DFT (r2SCAN) predicts that YCo$_{4}$B$_{2}$C (No. 65) has a formation energy of -0.25 eV/atom.

DFT (r2SCAN) predicts that SrHfTeO6 (P312) has a formation energy of -2.59 eV/atom.

hybrid DFT (HSE06) predicts that triberyllium dinitride (No. 206) has a formation energy of -1.16 eV/atom. When Be3N2 (Ia-3) is measured, the formation enthalpy is -1.17 eV/atom (from heat of explosion of lead azide-metal powder mixtures, explosion calorimetry).

DFT (r2SCAN) gives NbWC$_{2}$ (No. 194) a formation energy of -0.27 eV/atom.